Computed values

ScMnFe4 [F-43m], Os substituting for Fe, 1 in 16 by r2SCAN+rVV10 -> substitutional energy -0.53 eV
epsilon-InSe [P-6m2], Mn substituting for In (site 1 of 2), 1 in 16 by r2SCAN+D3(BJ) -> substitutional energy 0.45 eV
tetragonal In$_2$S$_3$, point defect Sb$_{S}$ (site 1 of 3), 1/24 substitution by MACE-MPA-0 (machine-learned potential) -> substitutional energy 1.89 eV
In$_3$Al$_2$P$_3$Sb$_2$ [Cm, no. 8], point defect N$_{P}$ (site 3 of 3), 1/9 substitution by r2SCAN+D3(BJ)+SOC (remark: doubtful: it includes the strain energy of another functional's geometry) -> substitutional energy 0.57 eV
Y2ZnAl [Fm-3m], Ga substituting for Zn, 1 in 8 by r²SCAN -> substitutional energy -0.52 eV
ZrNbAlC (zirconium niobium aluminum carbide) [P$\bar{3}$m1, no. 164], point defect Ge$_{Al}$, 1/8 substitution by rev-vdW-DF2 (remark: doubtful: it includes the strain energy of another functional's geometry) -> substitutional energy -0.41 eV
NbW$_2$MoS$_8$ (niobium tungsten molybdenum sulfide) [Imm2, no. 44], point defect Bi$_{W}$, 1/4 substitution by PET-OMat-S (machine-learned potential) (remark: doubtful: it includes the strain energy of another functional's geometry) -> substitutional energy 5.57 eV
CaHf3Pd12 [P4/mmm], Y substituting for Hf (site 1 of 2), 1 in 6 by PET-OMat-S (machine-learned potential) -> substitutional energy 0.00 eV
VCo3 [Pm-3m], Pt substituting for Co, 1 in 24 by DFT-LDA (remark: doubtful: it includes the strain energy of another functional's geometry) -> substitutional energy -0.18 eV
YTa$_3$N$_6$ (yttrium tantalum nitride) [P2$_1$/m, no. 11], point defect As$_{N}$ (site 6 of 6), 1/24 substitution by HSE -> substitutional energy 4.54 eV
BaInAuGe$_2$ (barium indium gold germanide) [I4mm, no. 107], point defect Bi$_{Ge}$, 1/10 substitution by rev-vdW-DF2 (remark: doubtful: it includes the strain energy of another functional's geometry) -> substitutional energy 0.19 eV
Ti$_3$SiCN [P$\bar{3}$m1, no. 164], point defect O$_{C}$, 1/8 substitution by HSE (remark: doubtful: it includes the strain energy of another functional's geometry) -> substitutional energy -3.06 eV
pyrite IrO$_2$, point defect As$_{Ir}$, 1/16 substitution by r2SCAN+SOC -> substitutional energy 0.10 eV
CaLaAgSi$_3$ (calcium lanthanum silver silicide) [Fmmm, no. 69], point defect Ga$_{Si}$ (site 1 of 2), 1/12 substitution by GGA-PBEsol -> substitutional energy 0.13 eV
La2Zr2O7 [Fd-3m], Sc substituting for La, 1 in 8 by GGA-PBEsol -> substitutional energy 0.67 eV
GaBPSb [Cm, no. 8], point defect Si$_{P}$ (next to 1 B), 1/6 substitution by DFT-LDA (remark: doubtful: it includes the strain energy of another functional's geometry) -> substitutional energy 1.00 eV
Ir$_4$Cu$_3$O$_{12}$ (iridium copper oxide) [Im$\bar{3}$, no. 204], point defect Sn$_{Cu}$, 1/6 substitution by HSE -> substitutional energy -2.25 eV
CoPt$_4$Ni$_4$ intermetallic [I4/mmm, no. 139], point defect Fe$_{Ni}$, 1/12 substitution by PET-OMat-S (machine-learned potential) -> substitutional energy -0.49 eV
Mn$_2$SnS$_4$ (manganese tin sulfide) [Cmmm, no. 65], point defect Br$_{S}$ (5-fold site), 1/16 substitution by r2SCAN+rVV10 (remark: doubtful: it includes the strain energy of another functional's geometry) -> substitutional energy 0.33 eV
dolomite-type BaB$_2$SnO$_6$, point defect Pb$_{Sn}$, 1/4 substitution by r²SCAN -> substitutional energy 2.93 eV
Mn$_2$Ga$_3$ intermetallic [P4/m, no. 83], point defect Sn$_{Ga}$ (next to 8 Ga and 4 Mn), 1/18 substitution by PET-OMat-S (machine-learned potential) -> substitutional energy 1.13 eV
antiperovskite Rb3AuO [Pm-3m], Zn substituting for Au, 1 in 7 by HSE (remark: doubtful: it includes the strain energy of another functional's geometry) -> substitutional energy 1.70 eV
Rb2K4SbBi [P-6m2], Cs substituting for Rb (next to 3 Bi and 6 K), 1 in 6 by PET-OMat-S (machine-learned potential) -> substitutional energy 0.08 eV
pyrochlore La$_2$Sn$_2$O$_7$, point defect C$_{O}$ (next to 2 Sn), 1/28 substitution by r²SCAN -> substitutional energy 8.06 eV
BiRhF$_6$ (bismuth rhodium fluoride) [R$\bar{3}$, no. 148], point defect Sb$_{Bi}$, 1/4 substitution by MS-B86bl (remark: doubtful: it includes the strain energy of another functional's geometry) -> substitutional energy 0.48 eV
W$_2$TiMoTe$_8$ (tungsten titanium molybdenum telluride) [Pmm2, no. 25], point defect Sb$_{Ti}$, 1/4 substitution by optB88-vdW (remark: doubtful: it includes the strain energy of another functional's geometry) -> substitutional energy 3.60 eV
MgLaPd$_2$Ga intermetallic [I$\bar{4}$m2, no. 119], point defect Ca$_{La}$, 1/5 substitution by PET-OMat-S (machine-learned potential) -> substitutional energy 0.33 eV
V$_3$AsN [Cmcm, no. 63], point defect C$_{N}$, 1/6 substitution by HSE -> substitutional energy 0.83 eV
Sr$_2$Au$_4$AgZn$_3$ intermetallic [C222, no. 21], point defect Co$_{Zn}$ (5-fold site), 1/9 substitution by r²SCAN (remark: doubtful) -> substitutional energy 1.33 eV
FeAl$_5$ intermetallic [I4/mcm, no. 140], point defect Hg$_{Al}$ (2-fold site), 1/40 substitution by r²SCAN -> substitutional energy 1.18 eV
CuHgF$_5$ (copper mercury fluoride) [C2/m, no. 12], point defect Cd$_{Hg}$, 1/4 substitution by r2SCAN+D3(BJ)-ATM -> substitutional energy -2.59 eV
KGeTe3 [P-1], Rb substituting for K, 1 in 6 by PET-MAD-S 1.6 (machine-learned potential) -> substitutional energy -0.09 eV